Calculated properties

When gaseous Hf(SiCl3)Cl3 (name: trichloro(trichlorosilyl)hafnium) is calculated with binary-encounter-Bethe (BEB) theory on G0W0 levels//ωB97X-D3(BJ) (remark: not checked against measurements), the electron-impact TICS at 12 eV is 0.331 Å², the electron-impact TICS at 15 eV is 3.47 Å², the electron-impact TICS at 20 eV is 10.4 Å², the electron-impact TICS at 30 eV is 19.2 Å², the electron-impact TICS at 50 eV is 25.8 Å² and the electron-impact TICS at 70 eV is 26.8 Å².

When the reaction O-SiH(NMe2)2* + NH3 → O-Si(NH2)(NMe2)2* + H2 (co-reactant's ligand exchange; following O-H* + SiH(NMe2)3 → O-SiH(NMe2)2* + HNMe2; the grafted Si is bonded to one O of the surface) on low-cristobalite SiO$_{2}$(101) carrying 4.9 single (Q³) SiOH groups per 100 Å² (simulation cell of area 1.63 nm²) is calculated with HSE06-D3(BJ)//r2SCAN+rVV10, the theoretical thin-slab band gap including surface states before the reaction is 5.27 eV, the position of the slab's highest filled level on the vacuum scale prior to the reaction step is -6.13 eV, the E$_{LUMO}$ of the slab vs. vacuum (before the step) is -0.86 eV, the theoretical thin-slab band gap including surface states at the transition state is 5.01 eV, the theoretical E$_{gap}$ (thin slab, incl. surface states, after reaction, any gas product removed) is 5.19 eV and the ε$_{HOMO}$ of the product slab relative to the vacuum level after removal of any volatile product is -5.94 eV.

When the gas-phase protolysis SnCl4 + (CH3)3CNH2 → Sn((CH3)3CNH)Cl3 + HCl is calculated with r2SCAN-D4//ωB97X-D3(BJ) (remark: the same calculation in ωB97M-V missed its lab check on activation energies; the saddle lies below the separated products), the 298 K activation enthalpy for the singlet channel measured from the separated-reactant asymptote is 24.6 kJ/mol.

When Nb in place of one Si atom 2.3 Å below the Mo/Si-terminated tetragonal MoSi2(110) surface is calculated with RPBE on rescaled rev-vdW-DF2 geometries (remark: the same calculation in rev-vdW-DF2 missed its lab check on pure metals), the substitution energy E$_{sub}$ (Nb on the Si site, elemental solid reference states) is 1.75 eV and the E$_{seg}$ (vs. equivalent site 4.5 Å deep, negative when this site is preferred) is -0.50 eV.

When a substitutional Li impurity at the Al site complexed with a substitutional Li impurity at the Al site in 2H-AlN (charge -1, spin 1/2, about C1 symmetry, nucleus: N with 4 Al at 1.89 to 1.90 Å, 2.83 Å from the atom with the most spin) is calculated with PBEsol on HSE06 geometries (remark: the ground state is unsure), the ¹⁴N Fermi contact hyperfine constant is 5.29 MHz, the nitrogen-14 anisotropic hyperfine parameter (A∥ − a)/2 is 1.72 MHz, the e²Qq/h (¹⁴N) is 0.12 MHz and the integrated spin magnetization in the atom's Voronoi volume is 0.033 electrons.

When the reaction Ru(C2H5)Cp(CO)2* → Ru(C2H5)(CO)2* + (Cp)* on Ru(10-15) precovered with 8.9 CO per nm² (A = 1.69 nm²) is calculated with RPBE//rev-vdW-DF2 (remark: the barrier may be far too high, as the path may not begin at the reactant's lowest pose; DFT didn't follow the whole path; it binds differently on the clean surface; the clean surface's value is doubtful), the transition-state destabilization relative to the clean surface, both energies referenced to the gas (positive = less stable) is 4.42 eV.

We ran hybrid DFT (HSE06) on Pca2_1 Hf$_{0.5}$Zr$_{0.5}$O$_{2}$:(La,Gd) with 6.25% La and 6.25% Gd on the cation sublattice and 3.12% charge-compensating V_O on the O sublattice (zero stress, single Hf$_{14}$Zr$_{14}$La$_{2}$Gd$_{2}$O$_{62}$ SQS, single domain, axis 1 ∥ long axis, axis 3 ∥ P (fluorite reference)) (remark: not checked against measurements) and found that its stiffness coefficient C44 is 76 GPa, its stiffness coefficient C55 is 57 GPa and its stiffness coefficient C66 is 94 GPa.

We ran DFT (r2SCAN) on N_i near the SiO$_{2}$/Si$_{3}$N$_{4}$ interface (1.1 Å into the amorphous SiO2 from interface 2, bonded to 1 N + 1 Si at charge +1, bonded to 3 Si at charge -3, Fermi level at the VBM of amorphous Si3N4, against N2 molecules) (remark: one site in one model; its depth differs with its charge; not checked against measurements) and found that its E$_{f}$ (q = +1) is 3.24 eV.